Simulation summary

Pb2CdSnSe4 (R3m), +0.8% uniaxial strain along [0001] by DD-PBE0 => calculated minimum direct energy gap 0.518 eV
SrHSI (P6$_{3}$mc) by LDA (remark: doubtful: it relaxed to a cell whose proportions differ from the given one's by over 8%; without LO-TO splitting) => highest Γ-point phonon frequency 2515 cm⁻¹
In$_{2}$Ni$_{4}$ScLa (P-6m2) by PET-OMat-S (machine-learned potential) => bulk modulus 89 GPa
K2TaNbO6 (Imm2), -2% biaxial strain in the (010) plane by HSE06 (remark: doubtful: the cell's symmetry or starting geometry may have kept it from a lower structure) => calculated band gap 3.17 eV; vs experiment: unstrained KTa0.5Nb0.5O3 (alloy): band gap = 3.6 eV
Te (tellurium) (Pm-3m), under 4.5 GPa by MS-PBEl => density of electronic states g(E) within roughly 0.2 eV on either side of the Fermi level 0.510 states/eV per atom, avg. Fermi velocity v$_{F}$ 16.82 10⁵ m/s, ħω_p (directional average) 11.42 eV, (ρλ)_avg over directions 6.375 10⁻¹⁶ Ω m²
Nb3HfCN3 (P4mm) by HISS => calculated band gap 0.00 eV
BaSnPbO3 (Cc) by MACE-MPA-0 (machine-learned potential) => bulk modulus 29 GPa
Al3B2P3Sb2 (R3m) by MACE-MPA-0 (machine-learned potential) => lowest zone-center optical phonon frequency (negative if imaginary) 50.99 cm⁻¹
Al$_{8}$CdCaO$_{14}$ (C2) by PBEsol => static dielectric constant κ 19.4
Sn$_{2}$Ca (P-3m1) by PBEsol => Hill shear modulus 18.65 GPa, Young's modulus (Voigt–Reuss–Hill average) 48.40 GPa, c$_{11}$ 80.07 GPa, c$_{12}$ 34.17 GPa, c$_{13}$ 26.71 GPa, c$_{33}$ 43.91 GPa
MoNaCl$_{6}$ (R-3), +3% [0001] uniaxial strain, lateral dimensions fixed by r2SCAN => lowest zone-center optical phonon frequency (negative if imaginary) -377.7 cm⁻¹
SnGe$_{3}$S$_{8}$ (C2/m) by HSE06+D3(BJ) => calculated minimum direct energy gap 1.589 eV, reciprocal of the direction-averaged inverse hole effective mass 0.532 m0
B4 magnesium selenide, (0001) plane strained biaxially by +1% by HSE06 => calculated minimum direct energy gap 3.521 eV; vs experiment: unstrained MgSe (zinc blende, F-43m): band gap = 4.05 eV (300 K)
GaGeSb (P-3m1) by LDA => ΔH$_{f}$ -0.02 eV per atom
Sc2PN (R-3m) by SCAN => density of electronic states g(E) within roughly 0.2 eV on either side of the Fermi level 0.138 states/eV per atom
Sr3Bi2S4Te2 (R-3m) by HSE06+D3(BJ) => calculated minimum direct energy gap 1.350 eV, reciprocal of the direction-averaged inverse hole effective mass 0.626 m0, Hill shear modulus 30.63 GPa, Young's modulus (Voigt–Reuss–Hill average) 75.92 GPa, c$_{11}$ 96.25 GPa, c$_{12}$ 25.34 GPa
Ca2MgN2 (Cc) by HLE16 => mean electronic dielectric constant ε$_{∞}$ 5.451, directionally averaged long-wavelength refractive index 2.335
MoZnN$_{2}$ (P6$_{3}$/mmc), (10-10) plane strained biaxially by -1.5% by HSE06 => c-axis length 10.53 Å, calculated density 8.309 g/cm³, mean nearest-neighbour distance 2.098 Å, minimum first-shell distance around Zn 2.144 Å, longest Zn–neighbour distance in the first coordination sphere 2.171 Å, strain component in the direction normal to (10-10) 0.947 %
Au$_{3}$Pt (C2/m), (001) plane strained biaxially by -1.2% by LDA => calculated band gap 0.00 eV
Al$_{2}$Co$_{3}$Zr (P4/mmm) by PBEsol (remark: without LO-TO splitting) => highest Γ-point phonon frequency 381 cm⁻¹
BaO (barium monoxide) (P6$_{3}$/mmc), under 4 GPa by r2SCAN => average volume per atom 23.4 Å^3/atom
Zr$_{3}$SSe$_{3}$Te$_{2}$ (P3m1) by rev-vdW-DF2 => average volume per atom 26.7 Å^3/atom
SrSbO$_{2}$Cl (Cmcm) by PBEsol => average volume per atom 18.3 Å^3/atom
BaZrF6 (Cmme), +3% biaxial strain in the (001) plane, other dimensions held by PET-OMat-S (machine-learned potential) (remark: without LO-TO splitting) => highest Γ-point phonon frequency 516 cm⁻¹
Ga$_{2}$PtV (P4/mmm) by HSE06 => lowest zone-center optical phonon frequency (negative if imaginary) 66.54 cm⁻¹
Cd$_{4}$MgSe$_{3}$S$_{2}$ (C2) by HSE06 => calculated density 4.777 g/cm³, mean nearest-neighbour distance 2.542 Å, a-axis lattice constant 13.38 Å, b 5.999 Å, c-axis length 9.472 Å, conventional unit cell angle β 134.9 degrees
Ni$_{9}$WCr$_{2}$ (P-3m1) by LDA (remark: doubtful: it includes the strain energy of another functional's geometry) => excess enthalpy over a mechanical mixture of Pm-3m CrNi$_{3}$ and Pm-3m WNi$_{3}$ -41.95 meV per atom
Pb2CdS2Se (P-3m1) by HSE06 => average volume per atom 25.2 Å^3/atom
Y$_{4}$MgSe$_{7}$ (Cm), +1% strain applied along the [010] axis by vdW-DF-cx => calculated minimum direct energy gap 1.133 eV
ScKGeBr$_{3}$Cl$_{3}$ (P1) by LAK (remark: doubtful: it includes the strain energy of another functional's geometry) => ΔH$_{f}$ -1.81 eV per atom
AlTi$_{3}$Co$_{4}$ (Im-3m) by optB88-vdW (remark: doubtful: it includes the strain energy of another functional's geometry) => ΔH$_{f}$ -0.51 eV per atom
CdMg$_{3}$O$_{4}$ (Pmmm), +0.75% strain applied along the [100] axis by LDA => mean electronic dielectric constant ε$_{∞}$ 3.880, directionally averaged long-wavelength refractive index 1.970